[LDA (VWN)] NaTl-type LiCd [Fd-3m]: density of states within about 0.2 eV of the Fermi level = 0.328 states/eV per atom, mean Fermi velocity = 10.25 10⁵ m/s
[PBE+D3(BJ)] LaIn3 [Pm-3m], +1.5% uniaxial strain along [110]: density of states within about 0.2 eV of the Fermi level = 0.527 states/eV per atom, energy relative to the unstrained cell = 1.641 meV/atom, uniaxial stress, positive in tension = 1.231 GPa
[PBEsol] TiNbMoAl [#216] (remark: doubtful): density of states within about 0.2 eV of the Fermi level = 0.365 states/eV per atom
[r2SCAN] LiRuAl₂ [#225]: density of states within about 0.2 eV of the Fermi level = 0.364 states/eV per atom, mean Fermi velocity = 7.694 10⁵ m/s
[PBE] hcp scandium: density of states within about 0.2 eV of the Fermi level = 2.019 states/eV per atom, mean Fermi velocity = 2.277 10⁵ m/s
[PBEsol+SOC] gamma''-NbNi₃ [#139]: density of states within about 0.2 eV of the Fermi level = 0.416 states/eV per atom, mean Fermi velocity = 4.020 10⁵ m/s
[r2SCAN] VMo₃N₄ [#187]: density of states within about 0.2 eV of the Fermi level = 0.473 states/eV per atom, shear modulus (Hill average) = 206.9 GPa, Young's modulus (Hill average) = 522.2 GPa, elastic constant C11 = 653.9 GPa, elastic constant C12 = 177.4 GPa, elastic constant C13 = 211.5 GPa
[r2SCAN] TiCu [#123], with the lattice vectors of TiAl: density of states within about 0.2 eV of the Fermi level = 0.872 states/eV per atom, mean Fermi velocity = 4.367 10⁵ m/s, spin polarisation near the Fermi level = 14.72 %
[r2SCAN] L1₁-ordered PtCu: density of states within about 0.2 eV of the Fermi level = 0.388 states/eV per atom, mean Fermi velocity = 8.032 10⁵ m/s
[RPBE] silver subfluoride (Ag₂F): density of states within about 0.2 eV of the Fermi level = 0.131 states/eV per atom, Drude plasma energy (mean over directions) = 4.404 eV, Drude plasma energy (in the basal plane) = 5.186 eV, Drude plasma energy (along c) = 2.092 eV, resistivity times mean free path, ρλ (mean over directions) = 25.02 10⁻¹⁶ Ω m², resistivity times mean free path, ρλ (in the basal plane) = 18.10 10⁻¹⁶ Ω m²
[PBE+D3] hcp Mg [P63/mmc]: density of states within about 0.2 eV of the Fermi level = 0.420 states/eV per atom, Drude plasma energy (mean over directions) = 7.643 eV, Drude plasma energy (in the basal plane) = 7.449 eV, Drude plasma energy (along c) = 8.016 eV, resistivity times mean free path, ρλ (mean over directions) = 9.896 10⁻¹⁶ Ω m², resistivity times mean free path, ρλ (in the basal plane) = 10.29 10⁻¹⁶ Ω m²
[LDA] HfTaC [R3m]: density of states within about 0.2 eV of the Fermi level = 0.597 states/eV per atom, mean Fermi velocity = 4.199 10⁵ m/s
[PBE] WIr₂Ti [#123]: density of states within about 0.2 eV of the Fermi level = 0.846 states/eV per atom, mean Fermi velocity = 4.096 10⁵ m/s
[WC] C54 titanium disilicide, at 12 GPa: density of states within about 0.2 eV of the Fermi level = 0.348 states/eV per atom
[LDA (VWN)+SOC] fcc technetium: density of states within about 0.2 eV of the Fermi level = 1.079 states/eV per atom, mean Fermi velocity = 7.021 10⁵ m/s
[PBE+D3] AgGa [#187] (remark: doubtful): density of states within about 0.2 eV of the Fermi level = 0.251 states/eV per atom